DFT results

Within PBEsol, Pb2SnSe2Te (P-3m1) is found to have a calculated band gap of 0.00 eV.